{"formula": "PdAlO2", "sg": "P63/mmc", "xc": "PBEsol", "elastic modulus C33 [GPa]": 651.5, "elastic modulus C44 [GPa]": 53.39, "VRH Poisson's ratio": 0.290, "polycrystalline longitudinal sound velocity [km/s]": 7.115, "transverse acoustic velocity v_T in polycrystalline form [km/s]": 3.870, "θ_D^el [K]": 590.5}
{"formula": "ZrTa2Ru6In3", "sg": "No. 65", "xc": "MACE-MPA-0 (machine-learned potential)", "formation energy from the elements [eV/atom]": -0.34}